Calculated properties

When NaLuO2 (I41/amd) is calculated with HSE06 with spin-orbit coupling, the offset of the smallest direct gap above the band gap from the HSE06 hybrid functional with spin-orbit interaction is 0.00 eV.
We ran HSE06 with spin-orbit coupling on Ag1 Bi1 Br2 S1 (Cmcm) and found that its offset of the smallest direct gap above the band gap from the HSE06 hybrid functional with spin-orbit interaction is 0.00 eV.
We ran HSE06 with spin-orbit coupling on Ac1 Bi1 O6 Ra2 (R-3) and found that its offset of the smallest direct gap above the band gap from the HSE06 hybrid functional with spin-orbit interaction is 0.83 eV.
We ran HSE06 with spin-orbit coupling on PaCI (P4/nmm) and found that its offset of the smallest direct gap above the band gap from the HSE06 hybrid functional with spin-orbit interaction is 0.09 eV.